Formula; System; Method; Remark; Result
splitting of surface-bound Ta(HBr)(NH2)Br3 into surface-bound Ta(NH2)Br3 and HBr on the nitrogen-terminated (10-11) face of the epsilon phase of TaN; -; r2SCAN+rVV10//rev-vdW-DF2; this method puts whole depositions too far uphill; reaction energy (each species adsorbed separately) -1.06 eV
*AlHCl2 → *AlCl2 + *H on the Al/Co-terminated CoAl(110) facet; -; optB88-vdW//rev-vdW-DF2; this method puts whole depositions too far uphill; reaction energy (each species adsorbed separately) -0.09 eV
conversion of adsorbed CH2CHCH and adsorbed oxygen into adsorbed CH2CCH and adsorbed OH on Cu(111); -; rev-vdW-DF2; not checked against measurements; reaction energy (each species adsorbed separately) -0.17 eV
cyclo[CH2CH2CHCHCH2CHCHCH]* + * → cyclo[CCH2CH2CHCHCHCH2CH]* + H* on IrAl(110) (Al/Ir-terminated); -; r2SCAN+rVV10//rev-vdW-DF2; not checked against measurements; reaction energy (each species adsorbed separately) -0.32 eV
hydrogenated amorphous SiC with 42 atomic percent hydrogen (simulated as Si40C44H60); reaction Si-CH3 + NH3 → Si-NH2 + CH4 of one molecule with one Si-CH3 bond, at one 1.89 Å bond picked as typical, with the attacked Si bonded to 4 C, and the leaving C to 3 H and 1 Si at angles of 111°, 111° and 112° to the bond; r2SCAN+rVV10; "this method missed its lab check on reaction energies; the glass is a bond-switching model"; reaction energy (from the free gas and the empty glass, with the by-product removed to the gas, negative if favourable) -0.74 eV
C2H2* → CHC* + H* on the Al-terminated Al3Ta(110) surface; -; r2SCAN+rVV10//rev-vdW-DF2; not checked against measurements; reaction energy (each species adsorbed separately) 0.62 eV
reaction Ti(CH3)2(Cp)* → Ti(CH3)2* + (Cp)* on Si-terminated C49-TiSi2(021) (axes a < c < b); -; RPBE//rev-vdW-DF2; "this method puts whole depositions too far uphill; a bond is so stretched that an adsorbate may be little more than its pieces"; reaction energy (each species adsorbed separately) 0.53 eV
the reaction CH3C(CH2)CH3* → CH3C(CH2)CH2* + H* on Mo(110); -; optB88-vdW//rev-vdW-DF2; not checked against measurements; reaction energy (each species adsorbed separately) -0.80 eV
amorphous InGaZnO4 with 6.9×10¹⁴ OH/cm²; "reaction O-H* + Hf(NMe2)4 → O-Hf(NMe2)3* + HNMe2 (Hf(NMe2)4 = tetrakis(dimethylamido)hafnium) at a full inhibitor layer of (dimethylamino)trimethylsilane (bound by SiMe3(NMe2) + H* → SiC3H9* + C2H7N; 3.4 per nm²), 1.16 nm² cell"; rev-vdW-DF2//r2SCAN+rVV10; "not checked against measurements; a surface atom is drawn up, over an unknown barrier; one patch of a glass that a learned potential made; the slab has a lower form"; "reaction energy (from the separated reactants to the adsorbed products) 1.08 eV; reaction energy (from the separated reactants to the separated products) 0.89 eV"
Si0.5Ge0.5(100)-(2×1), with one Cl on each dimer atom; reaction Cl* + AsH3 → AsH2* + HCl, 1.22 nm² cell; r2SCAN+rVV10; "not checked against measurements; one random arrangement of the alloy"; "reaction energy (from the separated reactants to the adsorbed products) 0.24 eV; reaction energy (from the separated reactants to the separated products) 0.27 eV; desorption energy of the gaseous product 0.03 eV"
CHCCH* → CHC* + CH* on Ni/Si-terminated NiSi(111); -; optB88-vdW//rev-vdW-DF2; not checked against measurements; reaction energy (each species adsorbed separately) 0.69 eV
reaction Ru(dmbd)* + O* → Ru(CH3C(CH)C(CH2)CH3)* + OH* on Ru(10-11); dmbd: 2,3-dimethylbutadiene; RPBE//rev-vdW-DF2; this method puts whole depositions too far uphill; reaction energy (each species adsorbed separately) 0.32 eV
N(CH3)3* → CH3N(CH2)CH3* + H* on Ir(111); -; r2SCAN+rVV10//rev-vdW-DF2; not checked against measurements; reaction energy (each species adsorbed separately) -0.38 eV
the reaction C2H2* → CHC* + H* on Al/Ni-terminated NiAl(110) precovered with 12.8 Al per nm²; 0.94 nm² cell; optB88-vdW//rev-vdW-DF2; "not checked against measurements; an adsorbed state may be short-lived"; reaction energy (each species adsorbed separately) 0.73 eV
conversion of adsorbed RhCl2 and adsorbed hydrogen into adsorbed RhCl and adsorbed HCl on Rh(111); -; r2SCAN+rVV10//rev-vdW-DF2; "this method puts whole depositions too far uphill; the slab's lower magnetic state isn't used"; reaction energy (each species adsorbed separately) 1.89 eV
BPSG with an atomic ratio B:P:Si = 3:2:14 (modeled as Si28B6P4O75); reaction P=O + NH3 → P(NH2)-OH of one molecule with one P=O bond, at one 1.45 Å bond picked as typical, with the attacked P bonded to O at 1.45, O at 1.56, O at 1.56 and O at 1.58 Å, and the double bond's O to 1 P; PBE0-D3(BJ) on r2SCAN+rVV10 geometries; "the same calculation in r2SCAN+rVV10 missed its lab check on reaction energies; the glass is a bond-switching model"; reaction energy (from the free gas and the empty glass, negative if favourable) 0.70 eV
amorphous SiO2 with 4.1 OH per nm²; "reaction [C7H17NO2Si]H* + MoCl5 → [C7H17NO2Si]MoCl4* + HCl at a full inhibitor layer of (3-aminopropyl)triethoxysilane (bound by APTES + H* → SiC7H18NO2* + C2H6O; 1.4 per nm²), less one molecule per cell,, 1.45 nm² cell"; r2SCAN+rVV10; "not checked against measurements; one patch of a glass that a learned potential made; the slab has a lower form"; reaction energy (from the separated reactants to the adsorbed products) -0.50 eV
the reaction BO* → B* + O* on Si-terminated CoSi2(111); -; r2SCAN+rVV10//rev-vdW-DF2; not checked against measurements; reaction energy (each species adsorbed separately) 1.45 eV
W (110), bare; "reaction HfCl4 → HfCl3* + Cl* at a full inhibitor layer of 1,3-diisopropylimidazol-2-ylidene (bound by IiPr → C9H15N2* + ½ H2; 1.3 per nm²), less one molecule per cell,, 1.48 nm² cell"; r2SCAN+rVV10; not checked against measurements; reaction energy (from the separated reactants to the adsorbed products) -2.87 eV
native oxide of tungsten, modeled as amorphous WO3 with 4.1 OH per nm²; "reaction O-H* + SiMe2(NMe2)2 → O-SiMe2(NMe2)* + HNMe2 (with further changes of bonds; SiMe2(NMe2)2 = bis(dimethylamino)dimethylsilane), 1.46 nm² cell"; HSE06-D3(BJ)//r2SCAN+rVV10; "not checked against measurements; one patch of a glass that a learned potential made; other bonds change too"; "reaction energy (from the separated reactants to the adsorbed products) -2.31 eV; reaction energy (from the separated reactants to the separated products) -1.78 eV; desorption energy of the gaseous product 0.53 eV"
elementary step cyclo[C(CH2CH3)(SiI2)CHCHCHCH]_ads → cyclo[C(CH2CH3)(SiI)CHCHCHCH]_ads + I_ads at the Si-terminated NiSi2(111) surface; -; optB88-vdW//rev-vdW-DF2; not checked against measurements; reaction energy (each species adsorbed separately) -0.54 eV
scission of surface-bound CH3C(O)2CHC(CH3)O into surface-bound CH3C(CH)O and CH3C(O)O on Ni(111); -; optB88-vdW//rev-vdW-DF2; not checked against measurements; reaction energy (each species adsorbed separately) -1.17 eV
the reaction CH3C* → CH3* + C* on Si-terminated HfSi(210) (axes b < c < a); -; r2SCAN+rVV10//rev-vdW-DF2; "not checked against measurements; the surface itself rearranges"; reaction energy (each species adsorbed separately) 1.28 eV
*CH3C(CH)CH2 → *CH3C(CH)CH + *H on the Al/Sc-terminated Al3Sc(111) facet; -; rev-vdW-DF2; not checked against measurements; reaction energy (each species adsorbed separately) -0.43 eV
a-Si3N4 surface bearing 4.3 NH2 groups and 4.3 NH groups per nm²; "reaction Ru(chd)(CO)3 → Ru(chd)(CO)2* + CO (Ru(chd)(CO)3 = tricarbonyl(1,3-cyclohexadiene)ruthenium) at a full inhibitor layer of acetic acid (bound by AcOH + NH2* → C2H3O2* + NH3; 4.3 per nm²), less one molecule per cell,, 1.16 nm² cell"; rev-vdW-DF2//r2SCAN+rVV10; "not checked against measurements; its edge-sharing tetrahedra may be unusually reactive; one patch of a glass that a learned potential made; the slab has a lower form"; "reaction energy (from the separated reactants to the adsorbed products) 0.66 eV; reaction energy (from the separated reactants to the separated products) 0.93 eV"
otherwise H-terminated 4H-SiC(0001) with bilayer steps; "reaction SiCl2(g) → SiCl2* (addition to dangling bonds; the Si atom bridges the two sites) at an atom of a step's edge and a top atom bonded to it (bare C and bare Si), 2.62 nm² cell"; ωB97M-V//r2SCAN+rVV10; not checked against measurements; reaction energy (from the separated reactants to the product) -2.11 eV
Mo(NH2)Br* → Mo(HBr)(NH)* on the Mo/N-terminated β-Mo2N(001) surface; -; RPBE//rev-vdW-DF2; "this method puts whole depositions too far uphill; the program warned about an electronic state"; reaction energy (each species adsorbed separately) 2.54 eV
amorphous HfO2 with 6.7×10¹⁴ OH/cm²; "reaction O-H* + HfCp(NMe2)3 → O-Hf(C5H5)(NMe2)2* + HNMe2 (HfCp(NMe2)3 = (cyclopentadienyl)tris(dimethylamido)hafnium) at a full inhibitor layer of butylamine (bound by BuNH2 + OH* → C4H10N* + H2O; 4.2 per nm²), 1.19 nm² cell"; rev-vdW-DF2//r2SCAN+rVV10; "not checked against measurements; a surface atom is drawn up, over an unknown barrier; one patch of a glass that a learned potential made; the separated products may be too high"; reaction energy (from the separated reactants to the separated products) 1.81 eV
Si(100)-(2×1) with OH-Si-Si-H dimers, all oriented the same way along the row; reaction O-H* + Hf(NEtMe)4 → O-Hf(NEtMe)3* + HNEtMe (first ligand exchange), 1.18 nm² cell; HSE06-D3(BJ)//r2SCAN+rVV10; not checked against measurements; "reaction energy (from the separated reactants to the separated products) -1.78 eV; reaction energy (from the separated reactants to the separated products, at the best site found) -1.88 eV; reaction energy (from the separated reactants to the adsorbed products, before desorption) -2.36 eV; desorption energy of the gaseous product 0.58 eV"
amorphous Al2O3 with 7.2 OH per nm²; reaction CF3C2H4SH → C3H4F3S* + H* (by S-H scission), 1.11 nm² cell; rev-vdW-DF2//r2SCAN+rVV10; "not checked against measurements; one patch of a glass that a learned potential made; the slab has a lower form"; reaction energy (from the separated reactants to the adsorbed products) -0.55 eV
the reaction SiH2Br* → SiHBr* + H* on Si-terminated tetragonal WSi2(112); -; RPBE//rev-vdW-DF2; "not checked against measurements; the surface itself rearranges"; reaction energy (each species adsorbed separately) -0.29 eV
bare tetragonal SrTiO3(001), TiO2-ended; etch step HBr(g) → Br (on 1 Ti) + H (on 1 O) (HBr splitting its H-Br bond, starting over Ti and O), 1.21 nm² cell; r2SCAN+rVV10; not checked against measurements; reaction energy (from the separated reactants to the product) -1.93 eV